## monoclinic hafnium dioxide, technetium-for-hafnium substitution, spin state with total moment 0 μB for defect charge +3 and 1 μB for defect charge +2
DFT (r2SCAN) results
remark: the host also self-traps holes; such barriers missed their lab check, and real ones can be far lower
classical h⁺ capture barrier (CCD curve crossing, q_initial = +2): 0.16 eV
Marcus barrier for hole capture in charge state +2: 0.16 eV